Simulation summary

[r2SCAN meta-GGA] Rh3BSn (I4/mcm): density of states N(E) averaged over approximately E_F ± 0.4 eV = 0.454 states/eV per atom
[HSE06 hybrid DFT] Cd2ZnO3 (Imm2): calculated largest gap near E_F = 1.273 eV, calculated HOMO-LUMO energy gap ΔE_HL = 1.273 eV
[PET-OMAD-S (machine-learned potential)] Ba2SrAu6 (P6/mmm): elastic stiffness c44 = 18.92 GPa, ν_H = 0.347, longitudinal sound velocity v_l (polycrystalline) = 2.623 km s⁻¹, speed of sound (shear waves, polycrystal) = 1.268 km s⁻¹, Debye characteristic temperature from elastic data = 142.6 K
[r2SCAN meta-GGA] KNa2Au3As2 (R-3m): elastic stiffness c44 = 17.97 GPa, ν_H = 0.315, longitudinal sound velocity v_l (polycrystalline) = 2.751 km s⁻¹, speed of sound (shear waves, polycrystal) = 1.431 km s⁻¹, Debye characteristic temperature from elastic data = 164.8 K
[r2SCAN meta-GGA] Cd2Zn3S2Se3 (Imm2), neutral S_{Se} defect (next to 4 Zn), 30-atom supercell: mean radial shift ⟨Δr⟩ of the defect's first neighbours (negative if inward) = -0.088 angstrom, largest atomic shift in the host crystal = 0.096 angstrom
[r2SCAN meta-GGA] HfZr2Co3 (P-3m1): density of states N(E) averaged over approximately E_F ± 0.4 eV = 0.530 states/eV per atom, spin polarization P close to the Fermi level = 59.18 %
[HSE06 hybrid DFT] CaIrCoSi2 (I-4m2), (100)-oriented surface, film thickness 4.0 Å (remark: doubtful): workfunction = 4.0 eV
[DSH] CdZnIn4O8 (R3m), neutral V_{In} defect (6-fold site), 28-atom supercell: calculated HOMO-LUMO energy gap ΔE_HL = 2.141 eV, net spin magnetic moment per cell = 3 μB, highest spin moment of any atom = 0.883 μB
[HISS] KNa2Sb (Fm-3m), (110)-oriented surface, film thickness 5.4 Å: calculated lowest direct bandgap = 0.907 eV; vs expt.: bulk KNa2Sb (Fm-3m): band gap = 1.0 eV
[DFT (PBEsol)] Sc2N (I41/amd), (001)-oriented surface, film thickness 7.1 Å: calculated band gap = 0.0 eV
[HSE03] AgCu7 (P4/mmm): density of states N(E) averaged over approximately E_F ± 0.2 eV = 0.238 states/eV per atom
[HLE17] CsRbAu2S4 (P4/m): effective mass of electrons = 0.81 m₀
[r2SCAN+SOC] In3NAsSb (Imm2), Al substituting for In (site 1 of 3), 1 in 15 (remark: doubtful: it includes the strain energy of another functional's geometry): energy of substitution = -1.0 eV
[r2SCAN+D3(BJ)] Pt3TeS4Se (R3): volume per atom = 20 Å^3/atom
[HSE06 hybrid DFT] OsClBr3 (Cc), neutral Cl_{Br} defect (site 2 of 3), 30-atom host supercell, chemical potentials taken from the elemental phases (remark: doubtful: it includes the strain energy of another functional's geometry): defect formation enthalpy ΔH_f = -0.3 eV
[N12-SX] InPbClI2 (Cmcm), freestanding sheet, 1 ML: calculated band gap = 2.9 eV
[PBEsol+SOC] Sc3Pt2 (P-3m1): density of states N(E) averaged over approximately E_F ± 0.2 eV = 0.565 states/eV per atom
[DFT (PBEsol)] Zr3SiC (Cmcm): density of states N(E) averaged over approximately E_F ± 0.4 eV = 0.653 states/eV per atom, polycrystalline shear modulus in the Voigt-Reuss-Hill approximation = 94.42 GPa, E_Hill = 236.4 GPa, ν_H = 0.252
[DFT (PBEsol)] Pt5PdZn2 (Pbam), neutral Zn_{Pt} defect (site 3 of 3), 32-atom supercell: density of states N(E) averaged over approximately E_F ± 0.4 eV = 0.747 states/eV per atom
[PBEsol+DMFT] Ta3WMo2 (P4/mmm), (110)-oriented surface, film thickness 4.5 Å: largest paramagnetic-state d-shell local moment at long times = 0.170 μB, maximum short-time (τ = 0) d-shell moment = 1.782 μB, mass enhancement m*/m = 1.072
[r2SCAN meta-GGA] Co2Pt2Cu3 (C2/m): density of states N(E) averaged over approximately E_F ± 0.2 eV = 0.606 states/eV per atom, spin polarization P close to the Fermi level = -47.93 %, highest spin moment of any atom = 2.059 μB
[HSE06 hybrid DFT] Na2AcSbTe4 (P2/m), P substituting for Te (next to 2 Ac, 3 Na and 1 Sb), 1 in 16 (remark: doubtful: it includes the strain energy of another functional's geometry): energy of substitution = 2.0 eV
[DFT-LDA] KClF2 (R-3m), (11-20)-oriented surface, film thickness 10.8 Å (remark: doubtful: it includes the strain energy of another functional's geometry): surface formation energy = 0.2 J/m²
[DFT (PBEsol)] Ca4Ga8Sn3Ge (I4/mmm): density of states N(E) averaged over approximately E_F ± 0.4 eV = 0.440 states/eV per atom, CaGa2Sn–CaGa2Ge mixing energy (P4/mmm endmembers as reference) = 2.246 meV/atom